At the DFT-r2SCAN level, hexagonal AuInO4Zn2 in P-6m2 (remark: the crystal is unstable) shows a reaction energy for release of solid zinc of 2.86 eV per Zn atom.